{"compound": "La2InN", "space_group": "Cmcm", "method": "r²SCAN", "average imaginary part of the interband relative permittivity (800–2500 nm)": 22}
{"compound": "MnRhIr2", "space_group": "I4/mmm", "method": "r²SCAN", "N_3d(EF) of Mn in states/(eV·Mn atom)": 0.60, "N_4d(EF) of Rh in states/(eV·Rh atom)": 0.96, "N_5d(EF) of Ir in states/(eV·Ir atom)": 1.11}
{"compound": "Ta2NbFe8Al", "space_group": "P3m1", "method": "r²SCAN", "net spin moment [μB/atom]": 1.33}
{"compound": "RbNaGeO3", "space_group": "Pna21", "method": "r²SCAN shifted to the HSE06 gap", "refractive index for 589 nm light polarised parallel to the a-axis": 1.67, "refractive index along the b axis at 589 nm": 1.69, "refractive index along the c axis at 589 nm": 1.65}
{"compound": "WO(PO4)", "space_group": "Pna21", "method": "r²SCAN+U", "mh* along b [m₀]": 1.7, "hole eff. mass (c direction) [m₀]": 2.1, "hole effective mass along [100] [m₀]": 23}
{"compound": "gadolinium disilicide (GdSi2)", "space_group": "I41/amd", "method": "r²SCAN", "imaginary dielectric function ε2 (interband only) at 0.5 eV": 102, "imaginary dielectric function ε2 (interband only) at 0.75 eV": 57, "imaginary dielectric function ε2 (interband only) at 1 eV": 46, "imaginary dielectric function ε2 (interband only) at 1.25 eV": 35, "imaginary dielectric function ε2 (interband only) at 1.5 eV": 27, "imaginary dielectric function ε2 (interband only) at 2 eV": 17}
{"compound": "Y2MnZnC", "space_group": "P4/mmm", "method": "r²SCAN", "d ln μ/d ln V of the magnetic moment μ": 0.81, "bulk modulus (K) [GPa]": 87.0}
{"compound": "strontium borohydride (Sr(BH4)2)", "space_group": "Pbcn", "method": "r²SCAN", "mean Bader charge on strontium atoms [e]": 1.64, "mean Bader charge on boron atoms [e]": 1.78, "mean Bader charge on hydrogen atoms [e]": -0.65}
{"compound": "Sn3As2P", "space_group": "I4/mmm", "method": "r²SCAN", "product of resistivity and electron mean free path along the least favourable axis [×10⁻¹⁶ Ω m²]": 10.3}
{"compound": "orthorhombic perovskite potassium manganese fluoride", "space_group": "Pnma", "method": "r²SCAN+U shifted to the HSE06 gap", "optical absorption edge at 1 μm⁻¹ (direct transitions only) [eV]": 6.32, "calculated absorption edge offset above Eg [eV]": 1.10, "optical absorption edge at 10 μm⁻¹ (direct transitions only) [eV]": 6.87, "direct-transition absorption coefficient α(589 nm) [per μm]": 0.00, "ideal PCE at 0.5 μm absorber thickness (direct transitions only) [%]": 0.0}
{"compound": "BaCa2Ge3O9", "space_group": "P-1", "method": "r²SCAN", "mean Bader charge on barium atoms [e]": 1.65, "mean Bader charge on calcium atoms [e]": 1.64, "mean Bader charge on germanium atoms [e]": 2.41, "mean Bader charge on oxygen atoms [e]": -1.35}
{"compound": "La3Al3Sn2", "space_group": "Cmcm", "method": "r²SCAN", "density of states at the Fermi energy [per eV per atom]": 0.54}